DFT results

Hf$_3$S$_3$Se$_2$Te (space group P3m1) by r2SCAN+rVV10 => DOS within ~0.2 eV of E$_F$ 0.160 states/eV per atom
GeSn$_4$C (space group Cm), at 3 GPa by r2SCAN => DOS within ~0.2 eV of E$_F$ 0.117 states/eV per atom
Pb5Ge3Si2 (space group R3m) by r2SCAN => DOS within ~0.2 eV of E$_F$ 0.375 states/eV per atom
CaMgGe (space group P63/mmc) by GAM (remark: doubtful: it relaxed to a cell whose proportions differ from the given one's by over 8%) => DOS within ~0.2 eV of E$_F$ 0.369 states/eV per atom
InAuSn (space group F-43m) by LDA (VWN) => DOS within ~0.2 eV of E$_F$ 0.357 states/eV per atom, average Fermi velocity 10.54 10⁵ m/s
AlBNP (space group Pmm2), +1.2% uniaxial strain along [001] by OFR2 => DOS within ~0.2 eV of E$_F$ 0.172 states/eV per atom, average Fermi velocity 8.051 10⁵ m/s, strain energy 0.890 meV atom⁻¹, stress along the uniaxial loading direction (positive for tension) 2.213 GPa
C11b Cr2Al (space group I4/mmm), +1.6% biaxial strain in the (110) plane by HSE06 => DOS within ~0.2 eV of E$_F$ 0.459 states/eV per atom, average Fermi velocity 4.966 10⁵ m/s, strain energy 8.216 meV atom⁻¹, mean in-plane stress σ$_∥$ (positive = tensile) 6.480 GPa
Y$_3$PtZn$_2$ (space group P4/mmm) by HSE06 => DOS within ~0.2 eV of E$_F$ 0.501 states/eV per atom, Voigt–Reuss–Hill shear modulus 38.97 GPa, VRH Young's modulus 99.76 GPa, elastic constant C$_{11}$ 118.6 GPa, elastic constant C$_{12}$ 59.27 GPa, elastic constant C$_{13}$ 54.32 GPa
NbGe2 (space group Fddd) by rev-vdW-DF2 => DOS within ~0.2 eV of E$_F$ 0.450 states/eV per atom
Co$_3$Si (space group P6$_3$/mmc), +1.2% uniaxial strain along [0001] by r2SCAN => DOS within ~0.2 eV of E$_F$ 0.911 states/eV per atom, strain energy 2.110 meV atom⁻¹, stress along the uniaxial loading direction (positive for tension) 5.398 GPa
BaMgCu (space group P4/nmm) by HSEsol => DOS within ~0.2 eV of E$_F$ 0.771 states/eV per atom
ZrAu$_6$Al (space group P4/mmm) by WC => DOS within ~0.2 eV of E$_F$ 0.596 states/eV per atom
V$_2$MoIr (space group P4/mmm) by PBEsol => DOS within ~0.2 eV of E$_F$ 1.073 states/eV per atom, average Fermi velocity 3.176 10⁵ m/s, Voigt–Reuss–Hill shear modulus 100.6 GPa, VRH Young's modulus 268.7 GPa, elastic constant C$_{11}$ 414.2 GPa, elastic constant C$_{12}$ 192.5 GPa
Sr$_2$YScPt$_4$Zn$_2$ (space group C222) by r2SCAN => DOS within ~0.2 eV of E$_F$ 0.475 states/eV per atom
SrLaAgCu (space group F-43m), on the lattice of CaLaAgCu by r2SCAN => DOS within ~0.2 eV of E$_F$ 0.697 states/eV per atom, average Fermi velocity 4.455 10⁵ m/s, ħω_p (directional average) 4.411 eV, bulk resistivity × MFP, directional mean 13.54 10⁻¹⁶ Ω m²
MoSi2-type Ti$_2$Pd (space group I4/mmm) by GAM => DOS within ~0.2 eV of E$_F$ 0.770 states/eV per atom, average Fermi velocity 3.373 10⁵ m/s, ħω_p (directional average) 4.114 eV, in-plane Drude plasma frequency 4.286 eV, c-axis Drude plasma frequency 3.745 eV, bulk resistivity × MFP, directional mean 11.54 10⁻¹⁶ Ω m²
TiNbRu$_2$ (space group P4/mmm), +1.2% shear strain between [100] and [001] by r2SCAN => DOS within ~0.2 eV of E$_F$ 0.950 states/eV per atom, average Fermi velocity 3.338 10⁵ m/s, strain energy 0.601 meV atom⁻¹, shear stress 1.040 GPa
V$_2$CPb (space group P6$_3$/mmc) by mBEEF => DOS within ~0.2 eV of E$_F$ 0.575 states/eV per atom
WCoGe (space group P6$_3$mc) by r2SCAN => DOS within ~0.2 eV of E$_F$ 0.872 states/eV per atom, ħω_p (directional average) 3.265 eV, in-plane Drude plasma frequency 2.706 eV, c-axis Drude plasma frequency 4.163 eV, bulk resistivity × MFP, directional mean 12.14 10⁻¹⁶ Ω m², basal-plane ρλ 14.95 10⁻¹⁶ Ω m²
FrAgF$_5$ (space group C2/m) by r2SCAN => DOS within ~0.2 eV of E$_F$ 0.074 states/eV per atom
LaScPt$_2$Zn (space group I-4m2), +1.5% biaxial strain in the (001) plane by WC => DOS within ~0.2 eV of E$_F$ 0.739 states/eV per atom
NbTa$_2$Mo (space group Fm-3m) by rev-vdW-DF2 => DOS within ~0.2 eV of E$_F$ 1.109 states/eV per atom, average Fermi velocity 5.876 10⁵ m/s, Voigt–Reuss–Hill shear modulus 52.76 GPa, VRH Young's modulus 146.3 GPa, elastic constant C$_{11}$ 309.7 GPa, elastic constant C$_{12}$ 167.4 GPa
PtCuIn$_4$ (space group I422) by HSE06 (remark: doubtful) => DOS within ~0.2 eV of E$_F$ 0.327 states/eV per atom
MnFeB$_2$ (space group Amm2), +3% biaxial strain in the (001) plane by AM05 => DOS within ~0.2 eV of E$_F$ 0.566 states/eV per atom, average Fermi velocity 2.807 10⁵ m/s, degree of spin polarisation around E$_F$ -42.61 %, maximum local spin moment 1.691 μB, strain energy 23.67 meV atom⁻¹, mean in-plane stress σ$_∥$ (positive = tensile) 15.54 GPa
W$_2$SiGe (space group P2/m), on the lattice of Ti2SiGe by vdW-DF2 (remark: doubtful: a control may not isolate what it is meant to, or may not be quite as described) => DOS within ~0.2 eV of E$_F$ 0.872 states/eV per atom, average Fermi velocity 4.041 10⁵ m/s
PdPt5Ag2 (space group Immm), +0.8% uniaxial strain along [001] by HISS => DOS within ~0.2 eV of E$_F$ 0.594 states/eV per atom, strain energy 0.390 meV atom⁻¹, stress along the uniaxial loading direction (positive for tension) 1.201 GPa
ZrRu$_3$B (space group Pm-3m) by mBEEF => DOS within ~0.2 eV of E$_F$ 0.396 states/eV per atom
Cr$_5$Al$_4$Si (space group P4/mmm) by PBEsol+SOC => DOS within ~0.2 eV of E$_F$ 0.770 states/eV per atom, maximum local spin moment 2.444 μB, maximum absolute local orbital moment 0.004 μB
FeV (space group Pm-3m), -2% biaxial strain in the (001) plane by LDA => DOS within ~0.2 eV of E$_F$ 1.540 states/eV per atom, average Fermi velocity 2.559 10⁵ m/s, degree of spin polarisation around E$_F$ 42.85 %, maximum local spin moment 0.611 μB, mean in-plane stress σ$_∥$ (positive = tensile) -2.314 GPa; vs expt.: unstrained FeV (CsCl type, ordered, Pm-3m): ordered moment = 1.14 μB (for Fe, approximate, derived from sublattice moments of 80% ordered sample)
TiIrRhPt (space group Pmmm) by r2SCAN => DOS within ~0.2 eV of E$_F$ 0.450 states/eV per atom, average Fermi velocity 5.594 10⁵ m/s
Nb$_3$B$_4$ (space group Immm) by PBEsol => DOS within ~0.2 eV of E$_F$ 0.288 states/eV per atom
V2AlC MAX phase (space group P63/mmc), -1% biaxial strain in the (10-10) plane by HISS => DOS within ~0.2 eV of E$_F$ 0.393 states/eV per atom, strain energy 2.451 meV atom⁻¹, mean in-plane stress σ$_∥$ (positive = tensile) -3.866 GPa